Computed values

r2SCAN gives a (1 0 3) slab of TlAgCd2Se4 (space group #121) a specific surface energy of 0.39 J m⁻². r²SCAN+rVV10 gives the (310) surface of CsAcTi2O6 (space group Pm-3m) a specific surface energy of 1.03 J m⁻². LDA predicts that a (1 3 0) slab of Ta3Be2Si (space group #63) has a specific surface energy of 3.33 J m⁻². r2SCAN gives a (1 0 1) slab of HfMoSi (space group #62) a specific surface energy of 2.51 J m⁻². r2SCAN gives the (331) surface of Pb2Y2O7 (space group Fd-3m) (remark: may be polar) a specific surface energy of 1.14 J m⁻². r²SCAN+rVV10 gives the (0001) surface of SrSn2Bi (space group R-3m) a specific surface energy of 0.53 J m⁻². r2SCAN predicts that a (1 0 1) slab of ordered Ti3Ge0.5Si0.5 (space group #81) has a specific surface energy of 1.99 J m⁻². r2SCAN predicts that the (010) surface of UHf3C4 (space group Cmmm) has a specific surface energy of 1.76 J m⁻². r2SCAN predicts that a (11-20) slab of Y3Ge5 (space group #190) has a specific surface energy of 1.00 J m⁻². r²SCAN+rVV10 gives a (01-15) slab of SnONH (space group #160) (remark: may be polar) a specific surface energy of 1.15 J m⁻². r2SCAN predicts that a (1 1 -1) slab of La16TbIr15O48 (space group #1) (remark: may be polar) has a specific surface energy of 1.40 J m⁻². r2SCAN gives a (2 1 1) slab of lanthanum stannate (La2Sn2O7) (space group #227) (remark: may be polar) a specific surface energy of 1.77 J m⁻². PBEsol gives a (1 1 1) slab of pyrochlore yttrium zirconate (remark: may be polar) a specific surface energy of 1.31 J m⁻². r2SCAN predicts that a (1 0 0) slab of Pt14CuGe (space group #3) has a specific surface energy of 1.57 J m⁻². r2SCAN predicts that the (010) surface of Cu8HfTa7O24 (space group P2) has a specific surface energy of 0.95 J m⁻². r2SCAN gives a (5 1 -1) slab of PtIn (space group #12) a specific surface energy of 1.11 J m⁻². r2SCAN gives a (0 0 1) slab of NaCuSnTeSe (space group #62) a specific surface energy of 0.20 J m⁻². r2SCAN predicts that a (1 -1 1) slab of Na3SbO (space group #2) has a specific surface energy of 0.38 J m⁻². r²SCAN+rVV10 predicts that a (10-11) slab of Rh6RuTe8 (space group #164) has a specific surface energy of 0.77 J m⁻². r2SCAN predicts that a (1 1 0) slab of Sn7OsSi16O48 (space group #3) has a specific surface energy of 1.10 J m⁻². r²SCAN+rVV10 gives a (1 0 0) slab of LiBaAl3N4 (space group #8) (remark: may be polar) a specific surface energy of 1.21 J m⁻². r2SCAN predicts that a (1 1 0) slab of BaCo2F6 (space group #225) has a specific surface energy of 0.68 J m⁻². r2SCAN gives a (1 3 0) slab of Ta19Pt3Zn8 (space group #8) a specific surface energy of 2.41 J m⁻². r²SCAN+rVV10 gives the (110) surface of RbGaSe2 (space group C2/c) a specific surface energy of 0.41 J m⁻².